silicon, bismuth-carbon pair (Bi_Si–C_i), net spin 0 μB at charge +1 and 1 μB at charge 0, in a metastable form at charge 0 | DD-r2SCAN | ΔQ (+1/0): 1.65 amu^½ Å | maximum ionic displacement between the +1 and 0 charge states: 0.25 angstrom
aluminum nitride, titanium-hydrogen pair (Ti_Al–H_i), net spin 1 μB at charge +1 and 0 μB at charge 0, in a metastable form at charge 0 | HSE06 (remark: one charge is never the lowest (negative U); a lower electronic state was found) | ΔQ (+1/0): 2.01 amu^½ Å | maximum ionic displacement between the +1 and 0 charge states: 0.21 angstrom
4H-SiC in P63mc, Mg on Si's site next to a vacancy of Si, on the quasi-cubic site of Si and the quasi-cubic site of Si, net spin 1 μB at charge -1 and 2 μB at charge -2, in a metastable form at charge -2 | DD-r2SCAN (remark: the same atoms are lower as another defect; may be a broken-symmetry spin state; the spin is unsure; the pair isn't bound at some charges) | ΔQ (-1/-2): 3.80 amu^½ Å | maximum ionic displacement between the -1 and -2 charge states: 0.80 angstrom